First-principles data

r2SCAN+rVV10 run on Bi3Th5 (space group P63/mcm), (10-10) surface plane, Bi-terminated, with Th beneath finished: surface relaxation Δz of the outer Bi atoms (relative to the slab center, outward positive) = 0.12 Å